Simulation summary

RPBE//rev-vdW-DF2 gives Al/Ir-terminated IrAl(110) with adsorbed AlFI₃ (remark: the same calculation in rev-vdW-DF2 missed its lab check; a bond is so stretched that an adsorbate may be little more than its pieces; some starts fell apart, so it may be short-lived) a formation energy w.r.t. Al(s) + HF(g) + HI(g) + H₂(g) of -5.71 eV.
PBEsol + Boltzmann transport with electron-phonon scattering predicts that B2 IrSc (remark: the same calculation in r2SCAN missed its lab check; may not be converged) has an electron-phonon resistivity ρe-ph at T = 295 K of 3.16 μΩ cm and a carrier mean free path of the electrons at 295 K, as the ρλ product over the electron-phonon resistivity of 79.6 nm.
PBE0-D3(BJ)//ωB97X-D3(BJ) predicts that gas-phase CO⁺ formation via e⁻ + CuCl(CO) → CuCl + CO⁺ + 2e⁻ (remark: not checked against measurements) has a 0 K thermochemical threshold energy of 15.80 eV.
r2SCAN+rVV10 predicts that AlEt3 adsorbed on bare Ti(0001) (coverage 0.84 per nm², intact) (remark: the slab's magnetism is unchecked; the slab's magnetism is probably much exaggerated; at best metastable, as a reacted form is lower in r2SCAN+rVV10) has a shortest bond from adsorbate Al to surface Ti of 2.68 angstrom, a shortest bond from adsorbate C to surface Ti of 2.34 angstrom, a shortest bond from adsorbate H to surface Ti of 1.96 angstrom, a maximum adsorption-induced Al–C bond length change of 0.223 angstrom, a maximum adsorption-induced C–H bond length change of 0.099 angstrom and a largest adsorption-induced change in C-C bond length of 0.013 angstrom.
optB88-vdW//rev-vdW-DF2 predicts that CH₃OH(ads) → CH₂OH(ads) + H(ads) on Mo(110) at a F precoverage of 10.7 nm⁻² (1.12 nm² of surface per periodic cell) (remark: the same calculation in rev-vdW-DF2 missed its lab check on clean surfaces' barriers; the layer rearranges into a higher form than its reference, and a lower one may exist; the layer has a lower arrangement that the search missed; the barrier may be too high, as the path starts above the reactants' lowest state; counts from the reactant's rearranged layer; the top may be too high, as its layer is in a higher form than the reactant's) has an activation energy of the reverse reaction from the separately adsorbed products of 1.17 eV.
r2SCAN+rVV10 with PBEsol's Born charges and ε∞ predicts that a perovskite (SrTiO₃)_4 cell with La occupying 1 and Na occupying 1 of the Sr positions (most stable configuration found, fully relaxed, P1 symmetry, pseudocubic a ≤ b ≤ c, clamped single-domain values at 0 K) (remark: this method missed its lab check; a very soft mode makes the permittivity uncertain along one axis; functionals disagree over twofold along one direction; functionals disagree on how polar it is; the soft mode is very sensitive to the pseudopotentials; the cell is polar, so this may be a frozen ferroelectric's response; its symmetry isn't settled; omits the quantum motion that keeps real SrTiO3 non-polar) has a mean static dielectric constant ε0 of 930, a static relative permittivity along the a axis of 530, a static permittivity in the b direction of 2010 and a zero-frequency relative permittivity for E ∥ c of 247.
r²SCAN gives substitutional sulfur on the oxygen site (S_O) in alpha-quartz SiO₂ (lowest-energy configuration for each charge state) (remark: not checked against measurements) an algebraically smallest eigenvalue of Pij, the elastic dipole tensor, in the 0 charge state (positive if the crystal expands) of 1.5 eV, a median of the three elastic dipole tensor eigenvalues for the defect with charge 0 (positive when the crystal tends to expand) of 3.2 eV and a largest eigenvalue of the defect force-dipole tensor at charge 0 (positive when the defect expands the lattice) of 9.5 eV.
LAK on r2SCAN geometries predicts that an O atom (neighbours Ga at 1.84 Å (which has 4 O), Ga at 1.87 Å (3 O), Zn at 1.96 Å (3 O); 3.02 Å from the defect) at an O vacancy holding two H (charge +1; as H2; the missing O was bonded to 2 Ga and 2 Zn; nearest metals Ga at 1.9 Å, Zn at 2.4 Å, Zn at 3.0 Å, Zn at 3.0 Å and Ga at 3.1 Å) in non-crystalline Ga-Zn oxide of metal composition Ga:Zn = 1:1 (remark: not checked against measurements; a learned potential made the glass; this form is never the stable one in HSE06) has a ¹⁷O Fermi contact term of -153 MHz, a ¹⁷O hyperfine tensor eigenvalue closest to zero of -143 MHz, a ¹⁷O HFC tensor principal value of intermediate magnitude of -143 MHz and a largest-magnitude principal value of the ¹⁷O hyperfine tensor of -173 MHz.